First-principles data

GaN(0001), with three Cl for every four top Ga atoms, one impact of a neutral 25 eV Ar atom, incident along the normal, aimed at a point 0.1 Å from the highest atom, which is Cl, on a line that passes 0.13 Å from Cl 2.1 Å above the top and 0.40 Å from Ga at the top, slab at 0 K by r²SCAN molecular dynamics (remark: not checked against measurements; one trajectory, not a mean) → exit angle of the reflected Ar (from the normal) 30 degrees, scattering angle of the reflected Ar (from its incident direction) 150 degrees
uncovered amorphous InGaZnO4 surface, one impact of a neutral 15 eV Ar atom, impacting along the normal, with in-plane distances of 0.86 Å from O (2.0 Å below the surface top) and 1.02 Å from Zn (2.0 Å below the surface top), at 0 K by r²SCAN molecular dynamics (remark: not checked against measurements; one trajectory, not a mean; a learned potential made the glass) → exit angle of the reflected Ar (from the normal) 13 degrees, scattering angle of the reflected Ar (from its incident direction) 167 degrees